We ran HSE06-D3(BJ)//r2SCAN+rVV10 on the reaction Zr(NMe2)4 → Zr(NMe2)3* + NMe2* (dissociative adsorption) on clean anatase (101) face of TiO<sub>2</sub> (1.16 nm² surface cell) (remark: r2SCAN+rVV10 missed its lab check on barriers; a higher saddle may lie on the way; crowded by its periodic images; the saddle covers only a later part of the step) and found that its energy barrier relative to the adsorbed reactants is 0.78 eV, its relative energy of the TS (separated reactants = 0) is -3.16 eV and its effective barrier (largest climb from any state to a later one along the reaction path) is 0.78 eV.

When the etch step COF2(g) → COF (on 1 Mg and 1 O) + F (on 2 Mg), with the surface's Mg-O parted (COF2 breaking its C-F bond) on bare MgO(100) slab (1.41 nm² supercell) is calculated with rev-vdW-DF2//r2SCAN+rVV10 (remark: not checked against measurements; a lower path may exist; the path starts from an adduct; the saddle covers only a later part of the step; the saddle may be that of another motion), the E<sub>act</sub> (measured from the beginning of the reaction pathway) is 0.63 eV and the relative TS energy (separated reactants = 0) is -0.64 eV.

When the reaction Na-O + H2 → Na-H + H-O of one molecule with one Na-O bond in non-crystalline Na<sub>2</sub>Si<sub>2</sub>O<sub>5</sub> (at a representative 2.24 Å Na–O bond, with the attacked Na coordinated by 5 O, and the leaving O by 1 Si and 3 Na at 86°, 116° and 120° to that bond) is calculated with rev-vdW-DF2 on r2SCAN+rVV10 geometries (remark: barely checked against measurements; a learned potential made the glass; other bonds change too; probably about 0.2 eV too low, to judge by coupled cluster on molecules; the search is unsure in glasses with a metal; the attacked bond doesn't fully break), the activation barrier ΔE‡ referenced to the molecule's most stable precursor state at the bond is 1.00 eV.

When the reaction O-SiH2Cl* + H2O → O-SiH2(OH)* + HCl (co-reactant's ligand exchange; following O-H* + SiH2Cl2 → O-SiH2Cl* + HCl; the grafted Si is bonded to one O of the surface) on a-InGaZnO<sub>4</sub> with 6.9 OH/nm² (surface cell area 1.16 nm²) is calculated with RPBE//r2SCAN+rVV10 (remark: r2SCAN+rVV10 missed its lab check on barriers; one patch of a glass that a learned potential made; other bonds change too; the saddle covers only part of the step), the activation energy (largest minimum-to-saddle rise) is 1.28 eV, the saddle-point energy relative to the separated reactants is 1.04 eV and the E<sub>a</sub>,rev (from an intermediate) is 0.55 eV.

We ran HSE06-D3(BJ)//r2SCAN+rVV10 on the etch step (*N)2(*NH)SiH + H2O(g) → (*N)(*NH)SiH(OH) + *NH (H2O breaking the Si-N back bond (to *N)) on β-Si<sub>3</sub>N<sub>4</sub>(0001) with 6.0 NH and 6.0 Si-H per nm² (1.50 nm² supercell) (remark: r2SCAN+rVV10 missed its lab check on barriers) and found that its activation barrier relative to the adsorbed reactants is 1.49 eV, its relative TS energy (separated reactants = 0) is 1.11 eV, its E<sub>a</sub>,rev is 0.48 eV and its effective barrier (largest energy rise from an earlier to a later state along the pathway) is 1.49 eV.

When the reaction O-Cr(C5H5)* + H2O → O-Cr(OH)* + CpH (co-reactant's ligand exchange; following O-H* + CrCp2 → O-Cr(C5H5)* + CpH; the grafted Cr is bonded to one O and one OH of the surface) on α-cristobalite SiO2(101) with 4.9 single silanols per nm² (1.63 nm² cell) is calculated with HSE06-D3(BJ)//r2SCAN+rVV10 (remark: r2SCAN+rVV10 missed its lab check on barriers; a lower path may exist), the activation barrier relative to the adsorbed state is 1.09 eV, the saddle-point energy relative to the separated reactants is 0.26 eV, the activation energy of the reverse reaction starting from the adsorbed products is 0.72 eV and the overall energy barrier including desorption (largest rise from any state to a later one) is 1.53 eV.

We ran r2SCAN+rVV10 on the reaction GaCl3(g) → GaCl2* + Cl* (dissociative adsorption) at two atoms of one trimer (bare As and bare As) on clean GaAs(111)B-(2×2) surface (surface cell area 1.66 nm²) (remark: this method missed its lab check on barriers) and found that its activation barrier relative to the adsorbed state is 1.27 eV, its saddle-point energy relative to the separated reactants is 0.38 eV and its E<sub>a</sub>,rev is 0.74 eV.

When the reaction O-H* + Ta(NMe2)5 → O-Ta(NMe2)4* + HNMe2 (first ligand exchange) on wurtzite ZnO(10-10), hydroxylated with 3.0 nm⁻² terminal OH, 3.0 nm⁻² bridging OH and 3.0 nm⁻² H<sub>2</sub>O (surface cell area 1.34 nm²) is calculated with RPBE//r2SCAN+rVV10 (remark: r2SCAN+rVV10 missed its lab check on barriers; a barrierless path may exist; crowded by its periodic images), the activation barrier relative to the adsorbed state is 0.04 eV, the saddle-point energy relative to the separated reactants is 1.61 eV and the activation energy of the reverse reaction starting from the adsorbed products is 0.34 eV.

We ran HSE06-D3(BJ)//r2SCAN+rVV10 with a ωB97M-V cluster correction on the etch step (*Si)(*SiH)2Si• + CH3Cl(g) → (*Si)(*SiH)2SiCl + CH3(g) (the dangling bond taking Cl from CH3Cl) on H-terminated Si(110) (one H per surface Si atom) (1.25 nm² supercell) (remark: r2SCAN+rVV10 missed its lab check on barriers; semilocal DFT tends to lower or remove radicals' barriers) and found that its activation barrier relative to the adsorbed reactants is 0.56 eV, its relative TS energy (separated reactants = 0) is 0.34 eV, its reverse barrier height measured from the adsorbed product state is 1.00 eV and its overall energy barrier (largest increase from any state to a subsequent one, including desorption) is 0.56 eV.

When the reaction Si-O + H2 → Si-H + H-O of one molecule with one Si-O bond in amorphous SiOₓ with x = 1.75 (modelled as Si40O70) (at the bond with the lowest transition state found) is calculated with rev-vdW-DF2 on r2SCAN+rVV10 geometries (remark: barely checked against measurements; the glass is a bond-switching model; probably about 0.2 eV too low, to judge by coupled cluster on molecules), the activation barrier ΔE‡ referenced to the molecule's most stable precursor state at the bond is 1.94 eV.

When the etch step *In + *PH2 + HF(g) → *In-F + PH3(g) (HF turning PH2 into PH3; once the site has reacted with 2 HF) on bare InP(110) (1.47 nm² cell) is calculated with HSE06-D3(BJ)//r2SCAN+rVV10 (remark: not checked against measurements; a higher saddle may lie on the way; the saddle covers only a later part of the step), the activation barrier relative to the adsorbed reactants is 0.61 eV and the relative TS energy (separated reactants = 0) is -0.03 eV.

We ran r2SCAN+rVV10 on the reaction SiH2Cl* → SiH2* + Cl* (decomposition of an adsorbed fragment; the group's Cl moves to a surface Si atom that is three or more bonds from its site, and its Si atom bonds to a surface Si atom that is two bonds from its site) at the two atoms of one dimer (Si-SiH2Cl and Si-Cl) on otherwise clean Si(001)-2×1 with one P atom replacing the atom at the nearest equivalent top site not bonded to the site (surface cell area 2.36 nm²) (remark: this method missed its lab check on barriers; a state with two lone dangling bonds may have a lower, spin-polarized form; may be too high, as neighbouring dimers tilt alike at a saddle; the reference surface relaxed to a lower form) and found that its E<sub>act</sub> is 0.67 eV.

We ran RPBE//r2SCAN+rVV10 on the reaction Cl* + H* → HCl(g) (recombinative desorption) at two top atoms that face each other across a trough (Ge-Cl and Sn-H) on Ge(110) surface with its remaining dangling bonds terminated by H (surface cell area 1.36 nm²) (remark: r2SCAN+rVV10 missed its lab check on barriers; no saddle was found) and found that its E<sub>act</sub> is 1.24 eV.

We ran RPBE//r2SCAN+rVV10 on the reaction O-H* + (O)2SiH(NMe2)* → (O)3SiH* + HNMe2 (later ligand exchange; following O-H* + SiH(NMe2)3 → O-SiH(NMe2)2* + HNMe2 and then O-H* + O-SiH(NMe2)2* → (O)2SiH(NMe2)* + HNMe2; the grafted Si is bonded to two O of the surface) on (0001) surface of α-Al<sub>2</sub>O<sub>3</sub>, hydroxylated with 15.3 bridging OH per nm² (1.37 nm² surface cell) (remark: r2SCAN+rVV10 missed its lab check on barriers; a higher saddle may lie on the way) and found that its barrier height ΔE‡ is 0.76 eV.

When the ligand transfer Cl* + Zn(CH3)2 → CH3* + ZnCl(CH3), which hands CH3 to a top Hf atom (originally bonded to 4 O and 3 Cl) on chlorinated m-HfO<sub>2</sub>(-111) with 9.2 Cl/nm² (surface unit cell of 1.31 nm²) is calculated with r2SCAN+rVV10 (remark: this method missed its lab check on barriers; includes the strain of a crowded layer), the activation barrier relative to the adsorbed state is 0.92 eV and the transition-state energy vs. reactants at infinite separation is 0.53 eV.

We ran HSE06-D3(BJ)//r2SCAN+rVV10 on the reaction HfCl4 → HfCl3* + Cl* (dissociative adsorption) on bare (001) surface of monoclinic WO<sub>3</sub> (surface cell area 1.08 nm²) (remark: r2SCAN+rVV10 missed its lab check on barriers; the saddle may be that of another motion) and found that its activation energy (largest minimum-to-saddle rise) is 0.69 eV, its saddle-point energy relative to the separated reactants is -0.81 eV, its reverse activation barrier, largest minimum-to-saddle rise is 0.06 eV and its overall reaction barrier, maximum energy rise from any state to a subsequent state is 0.69 eV.